Calculated properties

α-cristobalite SiO2(101) with 4.9 single silanols per nm², band of the antisymmetric Si-C stretch of CH3 bonded to Si (mixed with the motion of the slab's own bonds; rock of CH3 bonded to Si; 2 modes per cell) at the reacting site before the step O-SiMe3* + HfCl4 → O-HfCl3* + SiMe3Cl (earlier: SiMe3(NMe2) binds at O-H and loses NMe2 as HNMe2), 1.6 nm² cell / r2SCAN+rVV10 (remark: less sure, as it couples to atoms that were held) / relative contribution of the named vibration to the band 27 %
Cu in Fm-3m, cubic, platinum as a solute on the (111) face, unreconstructed, with the B step (close-packed, with a triangular microfacet), on the vicinal (332) surface with terraces 11.7 Å wide, one Pt per 7.6 Å of step / PBEsol (remark: the same calculation in r2SCAN+rVV10 missed its lab check) / energy gain on moving from the preferred terrace site to the preferred step site (positive if more stable at the step) 0.06 eV / change in step formation energy per unit length when Pt moves from a terrace site to a step site -8 meV/Å / log₁₀ of the step/terrace Boltzmann population ratio per site at 25 °C (lowest-energy site of each, dilute limit) 1.0 / log₁₀ of the step/terrace Boltzmann population ratio per site at 200 °C (lowest-energy site of each, dilute limit) 0.6 / log₁₀ of the step/terrace Boltzmann population ratio per site at 400 °C (lowest-energy site of each, dilute limit) 0.5
amorphous oxide of Ga and Zn in the atomic ratio 2:1, O atom (bonded to 2 Ga and 2 Zn; 2.54 Å from the defect) at an O vacancy (charge 0; the missing O was bonded to 2 Ga and 1 Zn; nearest metals Ga at 1.7 Å, Zn at 1.7 Å, Ga at 2.4 Å, Ga at 3.2 Å and Ga at 3.5 Å) / LAK on r2SCAN geometries (remark: such values missed their lab check; a learned potential made the glass) / NQCC C_Q for ¹⁷O 2.85 MHz
4H-CSi, titanium–nitrogen defect pair (Ti_Si–Nᵢ), 4H polytype, charge 0, spin 1/2, on the quasi-cubic site of Si, about Cs symmetry, nucleus: Si with 4 C at 1.85 to 1.89 Å, 2.65 Å from the atom with the most spin, mean of 2 alike / HSE06 (remark: the isotropic part lacks core polarization) / eigenvalue of A(²⁹Si) closest to zero -77.7 MHz / intermediate-magnitude principal value of the ²⁹Si hyperfine tensor -78.3 MHz / ²⁹Si HF tensor principal value Aii (largest in magnitude) -121 MHz
bcc Mo Σ17(530)/[001] symmetric tilt GB with Ta solute atoms, substituting for Mo, 3.46 solute atoms per nm² / PBEsol + Landauer transport (remark: the same calculation in r2SCAN missed its lab check on pure metals' clean boundaries; may not be converged) / solute contribution to the specific grain boundary resistance 0.064 fΩ m² / specific resistance 0.875 fΩ m² / ⟨R⟩, average electron reflection probability 52.0 % / Landauer conductance per unit area 0.5940 ×10¹⁵ S/m²
monoclinic Ga₂O₃, magnesium–nitrogen defect pair (Mg_Ga–N_O), charge 0, on the O site with 3 Ga at 1.84 to 1.94 Å and the Ga site with 6 O at 1.94 to 2.07 Å, atom: N with 1 O at 1.57 Å, 2 Ga at 1.93 Å and 1 Mg at 2.12 Å, part of the defect / HSE06 ΔSCF on r2SCAN geometries (remark: such values missed their lab check) / N 1s core-level shift with respect to N_O in the -1 charge state 3.39 eV
monoclinic ZrO2 in P21/c, Cl on O's site next to F on O's site, charge +1, spin 1/2, on the O site with 3 Zr at a mean 2.09 Å and the O site with 3 Zr at a mean 2.09 Å, about C1 symmetry, nucleus: Cl with 3 Zr at 2.45 to 2.64 Å, 1 F at 2.61 Å and 3 O at 2.69 to 2.79 Å, part of the defect, 2.45 Å from the atom with the most spin / PBEsol on HSE06 geometries / ³⁵Cl quadrupole coupling constant 10.6 MHz / spin density integrated over the atom's Voronoi cell 0.019 electrons
TaC in Fm-3m, Os migration by the vacancy mechanism, on C's site, paired with a vacancy of C / r2SCAN (remark: not checked against measurements) / impurity–vacancy binding energy (positive if attractive) 0.10 eV
amorphous HfO₂ with a surface fluorine density of 6.7 nm⁻², Ta atom (bonded to 5 Cl, and to F of the surface) of intact adsorbed TaCl5, coverage 0.84 per nm² / r2SCAN ΔSCF on r2SCAN+rVV10 geometries (remark: not checked against measurements; one small patch, and a learned potential made the glass; the surface is metastable, as it has a lower form; less sure for a transition metal in a compound) / initial-state contribution to the tantalum 4f7/2 chemical shift from tantalum with 5 bonded chlorine neighbours in TaCl₅ vapour 0.98 eV
amorphous oxide of Ga and Zn in the atomic ratio 1:5, O atom (bonded to 1 Ga and 3 Zn at 1.89 to 2.46 Å), defect-free, quenched sample 4 / HSE06 on r2SCAN geometries (remark: such values missed their lab check; a learned potential made the glass) / NQCC C_Q for ¹⁷O 4.17 MHz
0.25 ML O(fcc)/Ir(111)-(2×2), Si atom (in C4H11NSi; bonded to H and N, and to O and Ir of the surface) of reacted SiH3(NEt2) (split into C4H11NSi (on Ir and O), OH (with O from the slab, with no bond to the surface) and H (on Ir)), coverage 0.98 per nm² / r2SCAN ΔSCF on r2SCAN+rVV10 geometries (remark: its lab check passed, but had no case like this; other products may be lower) / Si 2p3/2 core-level binding energy relative to EF (calibrated against one experimental peak) 100.15 eV
the aqueous oxidation of the Si-Si bond of SiHF2-SiH3 (a cluster model of silicon) by H2O2 with HCl, 3 further explicit waters, etchant at 1 mol/L, its parts already together, multistep oxidation / ωB97M-V/C-PCM//B3LYP-D4 (remark: this method missed its lab check; in ωB97M-V/SMD it lies below a neighboring minimum, so is no barrier from that side) / ΔG at 25 °C from the separated reactants to the first transition state (Si–O bond formation with hydrogen transfer) 53.3 kJ/mol
reaction Ru(dmbd)(CO)3* → Ru(CH3C(CH2)C(CH2)CH2)(CO)3* + H* on Ru(10-15) precovered with 5.9 O per nm², 1.69 nm² cell, dmbd: 2,3-dimethylbutadiene / optB88-vdW//rev-vdW-DF2 (remark: the same calculation in rev-vdW-DF2 missed its lab check on clean surfaces' barriers; the barrier may be too high, as the path starts above the reactants' lowest state; the layer rearranges into a higher form than its reference, and a lower one may exist; the search may have missed a lower arrangement of the layer; the clean surface was searched harder than the layer; it binds differently on the clean surface) / transition-state energy relative to that on the clean surface, both referenced to the gas phase 2.28 eV
N vacancy near the interface of a SiO₂ layer on the polar faces of Al₀.₂₅Ga₀.₇₅N, 5.9 Å into the Al0.25Ga0.75N from interface 2, the N face, (000-1), of Al0.25Ga0.75N against SiO2, at a site bonded to 2 Al + 2 Ga / HSE06 (remark: one site in one model; a metastable level; not converged with the cell's size; an unsure charge correction; this method missed its lab check) / Et − Ev (+3/+2), Al₀.₂₅Ga₀.₇₅N 1.11 eV / trap level (+3/+2) below EC of Al₀.₂₅Ga₀.₇₅N 2.61 eV / +3/+2 CTL referenced to the VBM of amorphous SiO₂ 2.07 eV / E_CBM(a-SiO₂) − ε(+3/+2) 5.40 eV / Et − Ev (+2/+1), Al₀.₂₅Ga₀.₇₅N 1.07 eV / trap level (+2/+1) below EC of Al₀.₂₅Ga₀.₇₅N 2.65 eV
rutile GeO₂ in P4₂/mnm, tetragonal, aluminum–hydrogen defect pair (Al_Ge–Hᵢ), charge 0, C1 symmetry / HSE06 at r2SCAN's lattice / H–O bond length at the defect 0.979 Å / d(H···O) from the defect H to the closest acceptor it faces 1.978 Å / mean separation of the defect's aluminum atom from 4 neighbouring oxygen atoms 1.872 Å
intermediate of the gas-phase ligand exchange NbCp(CO)4 + AlH3 → NbH(CO)4 + AlH2Cp, singlet, with both the old and the new bonds / r2SCAN-D4//ωB97X-D3(BJ) (remark: not checked against measurements) / enthalpy change from the free reactants at 298 K 18.7 kJ/mol
gaseous Mo(OMe)3, name: trimethoxomolybdenum / binary-encounter-Bethe (BEB) theory on Hartree-Fock orbitals with an ωB97M-V threshold (remark: not checked against measurements) / kiz (Maxwellian, Te = 2 eV) 5.2e-16 m³/s / kiz (Maxwellian, Te = 3 eV) 3.5e-15 m³/s
Ge–Si oxidation by H₂SO₅(aq) in SiGe modeled as the GeH₂(OH)-SiH₃ cluster, 3 further explicit waters, etchant at 1 mol/L, its parts already together, multistep oxidation / LC-ωPBE-D3(BJ)/SMD//B3LYP-D4 (remark: this method missed its lab check; the change with temperature is unreliable; ωB97M-V's barriers for Ge and SiGe are far above those from measured etch rates) / log10 of the Eyring rate constant per bond (s⁻¹) at 80 °C and 1 M preassociated etchant -3.4 / log10 of the Eyring rate constant per bond (s⁻¹) at 130 °C and 1 M preassociated etchant -2.6
clean (110) facet of GaAs, etch step PF3(g) → F (on 1 Ga) + PF2 (on 1 As) (PF3 breaking its P-F bond), 1.35 nm² cell / HSE06-D3(BJ)//r2SCAN+rVV10 (remark: not checked against measurements) / E_act (adsorbed reactants → TS) 0.75 eV / transition-state energy relative to the separated reactants 0.18 eV / backward activation energy Ea,b 0.31 eV / overall energy barrier (largest rise from any state to a later one) 0.75 eV
bare W(110) surface, surface W atom (bonded to 10 W, and to 2 C of the adsorbate; 0.1 Å above the adsorbate-free surface's top heavy atom; one of 2 alike) beside intact adsorbed Pt(MeCp)Me3, coverage 0.88 per nm² / PBEsol ΔSCF on r2SCAN+rVV10 geometries (remark: its lab check passed, but had no case like this; partly dissociated, with a bond stretched by over 18%; at best metastable, as a reacted form is lower) / W 4f7/2 core-level binding energy relative to EF (calibrated against one experimental peak) 31.17 eV / W 4f7/2 BE shift from the substrate signal -0.22 eV
a shorted capacitor of polar (Pca21) Hf0.5Zr0.5O2 (001) between N-ended TiN(111) electrodes, 8 cation planes thick, ordered alloy, rock-salt TiN strained to fit the film, abrupt single-domain model, polarization counted from cubic fluorite, with 1 O removed for each outermost cation at its top interface, polarized away from the top interface, at the interface that the polarization points toward / r2SCAN+rVV10 (remark: not checked against measurements; the film reconstructed here) / areal density of Hf(film)–Ti(electrode) contacts 11.4 per nm² / closest Hf(film)···Ti(electrode) contact 3.20 Å / average Hf(film)–Ti(electrode) contact distance 3.52 Å
RhSi in Pnma, Mo on Si's site / optB86b-vdW on r2SCAN geometries (remark: not checked against measurements) / dissolution energy of Mo with elemental bulk Mo and Si as reference states 3.42 eV
HfN in Fm-3m, cubic, potassium diffusion by exchange with a vacancy, on Hf's site, paired with a vacancy of Hf / optB86b-vdW on r2SCAN geometries (remark: not checked against measurements; activation energies built on it missed their lab check) / 3D migration barrier 4.46 eV / E_saddle,max (solute hops) − E_min (solute–vacancy pair) 2.86 eV
boron-doped amorphous silica (4 B per 15 Si, Si₃₀B₈O₇₂ supercell), reaction Si-O + H2 → Si-H + H-O of one molecule with one Si-O bond, at one 1.63 Å bond picked for a low transition state and for a low product, with the attacked Si bonded to 4 O, and the leaving O to 1 B and 1 Si at an angle of 137° to the bond / rev-vdW-DF2 on r2SCAN+rVV10 geometries (remark: the same calculation in r2SCAN+rVV10 missed its lab check on reaction energies; the glass is a bond-switching model) / reaction energy ΔE referenced to the isolated molecule and the bare glass, negative if favorable 0.58 eV
GaN, phosphorus–vacancy defect pair (P_N–V_N), net spin 0 μB at charge +3 and 1 μB at charge +2 / DD-r2SCAN (remark: one charge is never the lowest (negative U); such barriers missed their lab check, and real ones can be far lower) / electron capture barrier from Marcus theory (initial charge state +3) 1.22 eV / classical h⁺ capture barrier (CCD curve crossing, q_initial = +2) 0.01 eV / Marcus barrier for hole capture in charge state +2 0.01 eV
reaction Co(tmeda)(C2H5)Cl* → Co(tmeda)Cl* + C2H5* on Co(0001), tmeda: tetramethylethylenediamine / RPBE//rev-vdW-DF2 (remark: the path may rise further; the barrier may be far too high, as the path may not begin at the reactant's lowest pose; only an estimate, as no saddle converged) / forward barrier Ea,fwd, referenced to the adsorbed reactant 1.53 eV
amorphous In-Ga oxide (In:Ga = 1:2), In atom (bonded to 5 O; to 6 O without the defect; 3.42 Å from the defect) at interstitial H (charge +1; as a hydroxyl; nearest metals Ga at 2.3 Å, Ga at 2.4 Å, In at 2.8 Å, Ga at 3.0 Å and Ga at 3.0 Å) / HSE06 on r2SCAN geometries (remark: such values missed their lab check, which had only other elements; a learned potential made the glass) / quadrupole coupling constant C_Q of ¹¹⁵In -251 MHz
In on Ni's site in amorphous Ni50Ta50, mean over sites / r2SCAN (remark: not checked against measurements; a learned potential made the glass; only 2 sites gave a value) / substitutional energy with respect to bulk indium and bulk nickel 1.44 eV
N on O's site with added H near the interface of amorphous Al2O3 on β-Ga2O3(-201), 1.1 Å into the β-Ga2O3 from interface 1 / HSE06 (remark: one site in one model; shallow levels aren't counted; the passivant doesn't stay bonded at the defect; includes a wider rearrangement of the stack) / most stable charge state q with Fermi level at the valence-band maximum of β-Ga₂O₃ 2 e / stable defect charge with Fermi energy at the conduction band bottom of β-Ga₂O₃ 0.00 e
process HCl + Ge(OH)(OGeOH) → GeCl(OH) + Ge(OH)₂ in the aqueous phase, undissociated molecules at 1 mol/L in pure water, no explicit solvent / LC-ωPBE-D3(BJ)/SMD//B3LYP-D4 (remark: checked against only a few measurements) / reaction Gibbs energy ΔrG at 25 °C -39.5 kJ/mol
near-interface Ge vacancy in SiO₂/Si₀.₇₅Ge₀.₂₅(001) (Si₀.₇₅Ge₀.₂₅ pseudomorphic to Si), 6.1 Å into the Si0.75Ge0.25 from interface 2, at a site bonded to 1 Ge + 3 Si, Fermi level at the VBM of Si0.75Ge0.25, against Ge / HSE06 (remark: one site in one model; a nearby site is lower; a lower state of another sort isn't counted; not converged with the cell's size; not checked against measurements) / defect formation energy E_f for q = -1 4.30 eV / defect formation energy E_f for q = -2 5.05 eV
single Mg adatom at a close-packed step of V(110) / transition-state theory on PBEsol (remark: the same calculation in r2SCAN+rVV10 missed its lab check on barriers; the search for paths was incomplete; a saddle lies slightly off the traced path) / jump rate per path over the step edge to the lower terrace at 25 °C 120 s⁻¹ / jump rate per path over the step edge to the lower terrace at 100 °C 14000 s⁻¹ / jump rate per path over the step edge to the lower terrace at 250 °C 3.4e+06 s⁻¹ / jump rate per path over the step edge to the lower terrace at 400 °C 7e+07 s⁻¹